We ran transition-state theory on optB88-vdW//r2SCAN+rVV10 on bis(cyclopentadienyl)nickel adsorbed on a full inhibitor layer of butanethiol (bound by BuSH → C4H9S* + ½ H2; 5.6 per nm²), less one molecule per cell, on bare TiN(100) (1.78 nm² cell, gas at 10 Pa) (remark: not checked against measurements; the reference layer relaxed to a lower form; with estimated vibrations) and found that its lg θeq for molecular adsorption at 250 °C, with no reactions considered is -7.3. When tricarbonyl(trimethylenemethane)ruthenium adsorbed on a full inhibitor layer of octylphosphonic acid (bound by OctPO3H2 + OH* → PC8H18O3* + H2O; 4.1 per nm²), less one molecule per cell, on non-crystalline SiO2 with 4.1 surface OH groups per square nanometer (at a gas pressure of 10 Pa, in a 1.45 nm² simulation cell) is calculated with transition-state theory on optB88-vdW//r2SCAN+rVV10 (remark: not checked against measurements; one patch of a glass that a learned potential made; the reference layer relaxed to a lower form; the slab has a lower form; with estimated vibrations), the lg θeq for molecular adsorption at 250 °C, with no reactions considered is -7.1. When trihydrido(trimethylamine)aluminium adsorbed on a full inhibitor layer of butanethiol (bound by BuSH → C4H9S* + ½ H2; 5.7 per nm²), less one molecule per cell, on clean Ru(0001) (at a gas pressure of 10 Pa, in a 1.57 nm² simulation cell) is calculated with transition-state theory on r2SCAN+rVV10 (remark: not checked against measurements; with estimated vibrations), the lg θeq for molecular adsorption at 250 °C, with no reactions considered is -8.5. When H2 adsorbed on Si(100)-(2×1), with one H on each dimer atom, carrying the product of Si-H* + Ru(cymene)(chd) → Si-Ru(cymene)(chd·H)* (at a gas pressure of 10 Pa, in a 1.18 nm² simulation cell) is calculated with transition-state theory on rev-vdW-DF2//r2SCAN+rVV10 (remark: not checked against measurements; the precursor's own reaction is doubtful), the lg θeq for molecular adsorption at 250 °C, with no reactions considered is -6.8. When MoO2Cl2 adsorbed on a full inhibitor layer of (dimethylamino)trimethylsilane (bound by SiMe3(NMe2) → SiC5H14N* + H*; 2.7 per nm²), less one molecule per cell, on clean CoSi2(111) terminated by a Si-Co-Si trilayer (at a gas pressure of 10 Pa, in a 1.10 nm² simulation cell) is calculated with transition-state theory on rev-vdW-DF2//r2SCAN+rVV10 (remark: not checked against measurements; with estimated vibrations), the lg θeq for molecular adsorption at 400 °C, with no reactions considered is 0.0. When tricarbonyl(cycloheptatriene)molybdenum adsorbed on a full inhibitor layer of butylphosphonic acid (bound by BuPO3H2 → PC4H10O3* + ½ H2; 5.4 per nm²) on clean W(110) (at a gas pressure of 10 Pa, in a 1.48 nm² simulation cell) is calculated with transition-state theory on optB88-vdW//r2SCAN+rVV10 (remark: not checked against measurements; with estimated vibrations), the lg θeq for molecular adsorption at 250 °C, with no reactions considered is -7.1. We ran transition-state theory on r2SCAN+rVV10 on H2 adsorbed on β-Si3N4(0001) with 6.0 OH and 6.0 NH per nm², carrying the product of O-H* + Mo(NMe2)4 → O-Mo(NMe2)3* + HNMe2 (at a gas pressure of 10 Pa, in a 1.50 nm² simulation cell) (remark: not checked against measurements; a bond of the adsorbed molecule is much longer than in the gas; the precursor's own reaction is doubtful; the slab has a lower form) and found that its lg θeq for molecular adsorption at 250 °C, with no reactions considered is -11.2. We ran transition-state theory on r2SCAN+rVV10 on bis(ethylcyclopentadienyl)ruthenium adsorbed on θ-TaN(0001) terminated by a full layer of NH at the next N sites (at a gas pressure of 10 Pa, in a 0.89 nm² simulation cell) (remark: not checked against measurements; a structure isn't fully relaxed; crowded by its periodic images) and found that its lg θeq for molecular adsorption at 250 °C, with no reactions considered is -4.3. When tricarbonyl(cycloheptatriene)molybdenum adsorbed on amorphous WO3 with 4.1 OH per nm² (a model of tungsten's native oxide) (1.46 nm² cell, gas at 10 Pa) is calculated with transition-state theory on HSE06-D3(BJ)//r2SCAN+rVV10 (remark: not checked against measurements; one patch of a glass that a learned potential made), the lg θeq for molecular adsorption at 250 °C, with no reactions considered is -7.1. We ran transition-state theory on r2SCAN+rVV10 on MoCl5 adsorbed on a full inhibitor layer of benzoic acid (bound by PhCOOH + OH* → C7H5O2* + H2O; 4.5 per nm²) on non-crystalline Al2O3 with 7.2 surface OH groups per square nanometer (at a gas pressure of 10 Pa, in a 1.11 nm² simulation cell) (remark: not checked against measurements; one patch of a glass that a learned potential made; the slab has a lower form; with estimated vibrations) and found that its lg θeq for molecular adsorption at 400 °C, with no reactions considered is -9.5. When bis(ethylcyclopentadienyl)ruthenium adsorbed on a full inhibitor layer of (dimethylamino)dimethyl(octyl)silane (bound by SiMe2(nOct)(NMe2) → SiC12H28N* + ½ H2; 1.3 per nm²), less one molecule per cell, on clean Cu(111) (at a gas pressure of 10 Pa, in a 1.48 nm² simulation cell) is calculated with transition-state theory on optB88-vdW//r2SCAN+rVV10 (remark: not checked against measurements; with estimated vibrations), the lg θeq for molecular adsorption at 250 °C, with no reactions considered is -0.3. When (cyclopentadienyl)tris(dimethylamido)hafnium adsorbed on a full inhibitor layer of octylphosphonic acid (bound by OctPO3H2 + OH* → PC8H17O3* + H* + H2O; 5.0 per nm²) on non-crystalline HfO2 with 6.7 surface OH groups per square nanometer (at a gas pressure of 10 Pa, in a 1.19 nm² simulation cell) is calculated with transition-state theory on rev-vdW-DF2//r2SCAN+rVV10 (remark: not checked against measurements; one patch of a glass that a learned potential made; the reference layer relaxed to a lower form; with estimated vibrations), the lg θeq for molecular adsorption at 250 °C, with no reactions considered is -10.6. We ran transition-state theory on r2SCAN+rVV10 on triisobutylaluminium adsorbed on a full inhibitor layer of (dimethylamino)trimethylsilane (bound by SiMe3(NMe2) → SiC5H14N* + ½ H2; 2.0 per nm²), less one molecule per cell, on bare Mo(110) (1.54 nm² cell, gas at 10 Pa) (remark: not checked against measurements; with estimated vibrations) and found that its lg θeq for molecular adsorption at 250 °C, with no reactions considered is 0.0. When H2 adsorbed on Cu2O(100) with 5.6 bridging OH per nm² (a model of copper's native oxide), carrying the product of Mo(cht)(CO)3 → Mo(cht)(CO)2* + CO (at a gas pressure of 10 Pa, in a 1.43 nm² simulation cell) is calculated with transition-state theory on rev-vdW-DF2//r2SCAN+rVV10 (remark: not checked against measurements; the reference surface relaxed to a lower form), the lg θeq for molecular adsorption at 250 °C, with no reactions considered is -7.4. When bis(cyclopentadienyl)ruthenium adsorbed on bare WC(0001), ending in W (0.88 nm² cell, gas at 10 Pa) is calculated with transition-state theory on rev-vdW-DF2//r2SCAN+rVV10 (remark: not checked against measurements; a lower, reacted state exists; the adsorbed molecule has a nearly broken bond), the lg θeq for molecular adsorption at 250 °C, with no reactions considered is 0.0. When trimethylaluminium adsorbed on Ru(0001) surface covered by disordered RuO2 with 3.8 OH/nm² (Ru native-oxide model) (at a gas pressure of 10 Pa, in a 1.57 nm² simulation cell) is calculated with transition-state theory on optB88-vdW//r2SCAN+rVV10 (remark: not checked against measurements; a lower, reacted state exists; includes a change of the surface's moments; includes a rearrangement of the surface; its electronic state is in doubt; one patch of a glass that a learned potential made), the lg θeq for molecular adsorption at 250 °C, with no reactions considered is 0.0.